First-principles data

## HCOOH* → HCO* + OH* on Mo(110) precovered with 10.7 F atoms/nm², lateral cell area: 1.12 nm²
harmonic transition-state theory on RPBE//rev-vdW-DF2 results
remark: the layer rearranges into a higher form than its reference, and a lower one may exist; the layer has a lower arrangement that the search missed; the barrier may be too high, as the path starts above the reactants' lowest state
base-10 logarithm of the forward reaction rate constant in s⁻¹ at 200 °C: 6.4
base-10 logarithm of the forward reaction rate constant in s⁻¹ at 300 °C: 7.6
base-10 logarithm of the forward reaction rate constant in s⁻¹ at 400 °C: 8.4
log10 of the backward rate constant in site⁻¹ s⁻¹ at 300 °C and unit coverages: -5.2

## the reaction Al(CH3)* + H* → Al* + CH4* on Cu(111)
harmonic transition-state theory on r²SCAN+rVV10//rev-vdW-DF2 results
remark: the same calculation in rev-vdW-DF2 missed its lab check on barriers
log10 of the forward rate coefficient in s⁻¹ per surface site at 200 °C, for unit coverages of the reactants: -7.9
log10 of the forward rate coefficient in s⁻¹ per surface site at 300 °C, for unit coverages of the reactants: -4.2
log10 of the forward rate coefficient in s⁻¹ per surface site at 400 °C, for unit coverages of the reactants: -1.7
log10 of the backward rate constant in site⁻¹ s⁻¹ at 300 °C and unit coverages: 0.5

## *CHCH2OH → *CCH2OH + *H over Ir(111)
harmonic transition-state theory on rev-vdW-DF2 results
remark: this method missed its lab check on barriers
base-10 logarithm of the forward reaction rate constant in s⁻¹ at 200 °C: 9.9
base-10 logarithm of the forward reaction rate constant in s⁻¹ at 300 °C: 10.4
base-10 logarithm of the forward reaction rate constant in s⁻¹ at 400 °C: 10.8
log10 of the backward rate constant in site⁻¹ s⁻¹ at 300 °C and unit coverages: 4.5

## the reaction H2O* + O* → 2 OH* on Si-terminated TaSi2(10-12)
harmonic transition-state theory on RPBE//rev-vdW-DF2 results
remark: the surface itself rearranges
log10 of the forward rate coefficient in s⁻¹ per surface site at 200 °C, for unit coverages of the reactants: 10.3
log10 of the forward rate coefficient in s⁻¹ per surface site at 300 °C, for unit coverages of the reactants: 10.5
log10 of the forward rate coefficient in s⁻¹ per surface site at 400 °C, for unit coverages of the reactants: 10.7

## reaction Ru(C2H5)Cp(CO)2* + O* → Ru(C2H5)Cp(CO)* + CO2* on Ru(0001) precovered with 7.5 O per nm², lateral cell area: 1.59 nm²
harmonic transition-state theory on optB88-vdW//rev-vdW-DF2 results
remark: the same calculation in rev-vdW-DF2 missed its lab check on clean surfaces' barriers; an adsorbed state may be short-lived; the barrier may be too low, as DFT didn't follow the whole path; may be too fast, as any rise to the separated fragments isn't counted
log10 of the forward rate coefficient in s⁻¹ per surface site at 200 °C, for unit coverages of the reactants: -2.4
log10 of the forward rate coefficient in s⁻¹ per surface site at 300 °C, for unit coverages of the reactants: 0.4
log10 of the forward rate coefficient in s⁻¹ per surface site at 400 °C, for unit coverages of the reactants: 2.3

## reaction TiCpCl3* → TiCpCl2* + Cl* on Al-terminated Al3Ti(110)
harmonic transition-state theory on RPBE//rev-vdW-DF2 results
base-10 logarithm of the forward reaction rate constant in s⁻¹ at 200 °C: 5.9
base-10 logarithm of the forward reaction rate constant in s⁻¹ at 300 °C: 7.0
base-10 logarithm of the forward reaction rate constant in s⁻¹ at 400 °C: 7.8
log10 of the backward rate constant in site⁻¹ s⁻¹ at 300 °C and unit coverages: 4.0
log10 of the reaction probability per gas-surface collision at 300 °C: -9.3

## cyclo[CH2CH2CH2CH2CH2CH2CHCH]* + * → cyclo[CH2CH2CH2CHCH2CH2CHCH]* + H* over Rh(111)
harmonic transition-state theory on optB88-vdW//rev-vdW-DF2 results
remark: the same calculation in rev-vdW-DF2 missed its lab check on barriers
base-10 logarithm of the forward reaction rate constant in s⁻¹ at 200 °C: 4.2
base-10 logarithm of the forward reaction rate constant in s⁻¹ at 300 °C: 5.6
base-10 logarithm of the forward reaction rate constant in s⁻¹ at 400 °C: 6.7
log10 of the backward rate constant in site⁻¹ s⁻¹ at 300 °C and unit coverages: 7.7
log10 of the reaction probability per gas-surface collision at 300 °C: 0.0

## Ti(HBr)(NH)Br2* dissociation into Ti(NH)Br2* and HBr* on the N/Ti-terminated TiN(100) surface
harmonic transition-state theory on rev-vdW-DF2 results
remark: this method missed its lab check on barriers; freeing the products takes more than this barrier; a reactant or product has no intact minimum
base-10 logarithm of the forward reaction rate constant in s⁻¹ at 200 °C: 11.6
base-10 logarithm of the forward reaction rate constant in s⁻¹ at 300 °C: 11.8
base-10 logarithm of the forward reaction rate constant in s⁻¹ at 400 °C: 12.0

## the reaction Si2H6* → 2 SiH3* on Si-terminated ZrSi2(021) (axes c < a < b)
harmonic transition-state theory on r²SCAN+rVV10//rev-vdW-DF2 results
remark: the same calculation in rev-vdW-DF2 missed its lab check on barriers; a pose with a barely broken bond is lower; DFT didn't follow the whole path
base-10 logarithm of the forward reaction rate constant in s⁻¹ at 200 °C: 11.4
base-10 logarithm of the forward reaction rate constant in s⁻¹ at 300 °C: 11.6
base-10 logarithm of the forward reaction rate constant in s⁻¹ at 400 °C: 11.7

## CHCHNH(ads) → CHCHN(ads) + H(ads) on Si-terminated NiSi2(111)
harmonic transition-state theory on RPBE//rev-vdW-DF2 results
base-10 logarithm of the forward reaction rate constant in s⁻¹ at 200 °C: -0.1
base-10 logarithm of the forward reaction rate constant in s⁻¹ at 300 °C: 2.1
base-10 logarithm of the forward reaction rate constant in s⁻¹ at 400 °C: 3.7
log10 of the backward rate constant in site⁻¹ s⁻¹ at 300 °C and unit coverages: 7.7

## elementary step RuH2(PF3)4* → RuH(PF3)4* + H* on the Ru/Si-terminated (110) surface of RuSi in the CsCl structure type
harmonic transition-state theory on RPBE//rev-vdW-DF2 results
remark: the reactant is unbound in this method, so this means little
base-10 logarithm of the forward reaction rate constant in s⁻¹ at 200 °C: 9.1
base-10 logarithm of the forward reaction rate constant in s⁻¹ at 300 °C: 9.8
base-10 logarithm of the forward reaction rate constant in s⁻¹ at 400 °C: 10.2

## WOF2* → WF2* + O* on the Si-terminated tetragonal WSi2(112) surface
harmonic transition-state theory on optB88-vdW//rev-vdW-DF2 results
remark: the same calculation in rev-vdW-DF2 missed its lab check on barriers
base-10 logarithm of the forward reaction rate constant in s⁻¹ at 200 °C: 6.2
base-10 logarithm of the forward reaction rate constant in s⁻¹ at 300 °C: 7.4
base-10 logarithm of the forward reaction rate constant in s⁻¹ at 400 °C: 8.2
log10 of the reaction probability per gas-surface collision at 300 °C: 0.0

## *CH3CH2NHCH3 → *CH3NHCH2CH2 + *H over Ni(111)
harmonic transition-state theory on rev-vdW-DF2 results
remark: this method missed its lab check on barriers
base-10 logarithm of the forward reaction rate constant in s⁻¹ at 200 °C: 6.5
base-10 logarithm of the forward reaction rate constant in s⁻¹ at 300 °C: 7.6
base-10 logarithm of the forward reaction rate constant in s⁻¹ at 400 °C: 8.4
log10 of the backward rate constant in site⁻¹ s⁻¹ at 300 °C and unit coverages: 7.8
log10 of the reaction probability per gas-surface collision at 300 °C: -0.2

## SiH2(ads) → SiH(ads) + H(ads) on tetragonal MoSi2(110) (Mo/Si termination)
harmonic transition-state theory on optB88-vdW//rev-vdW-DF2 results
remark: the same calculation in rev-vdW-DF2 missed its lab check on barriers; only an estimate, as no saddle converged
base-10 logarithm of the forward reaction rate constant in s⁻¹ at 200 °C: 12.2
base-10 logarithm of the forward reaction rate constant in s⁻¹ at 300 °C: 12.3
base-10 logarithm of the forward reaction rate constant in s⁻¹ at 400 °C: 12.5
log10 of the backward rate constant in site⁻¹ s⁻¹ at 300 °C and unit coverages: 11.9

## Al(C2H5)2* dissociation into Al(C2H5)* and C2H5* on the Al/Ni-terminated NiAl(110) surface
harmonic transition-state theory on RPBE//rev-vdW-DF2 results
remark: the saddle has no imaginary mode on a rigid slab
base-10 logarithm of the forward reaction rate constant in s⁻¹ at 200 °C: 5.0
base-10 logarithm of the forward reaction rate constant in s⁻¹ at 300 °C: 6.1
base-10 logarithm of the forward reaction rate constant in s⁻¹ at 400 °C: 6.9
log10 of the backward rate constant in site⁻¹ s⁻¹ at 300 °C and unit coverages: 8.7

## the reaction CH3CH(CH3)CH3* → CH3CH(CH2)CH3* + H* on Al-terminated Al3Ta(110)
harmonic transition-state theory on r²SCAN+rVV10//rev-vdW-DF2 results
remark: the same calculation in rev-vdW-DF2 missed its lab check on barriers
base-10 logarithm of the forward reaction rate constant in s⁻¹ at 200 °C: -4.7
base-10 logarithm of the forward reaction rate constant in s⁻¹ at 300 °C: -1.8
base-10 logarithm of the forward reaction rate constant in s⁻¹ at 400 °C: 0.3
log10 of the backward rate constant in site⁻¹ s⁻¹ at 300 °C and unit coverages: 3.8
log10 of the reaction probability per gas-surface collision at 300 °C: -14.3